r2SCAN+rVV10 gives BMe3 adsorbed on bare NiAl(110) (coverage 1.08 per nm², intact) a shortest nonbonded H···Ni distance between adsorbate H and surface Ni of 2.91 Å.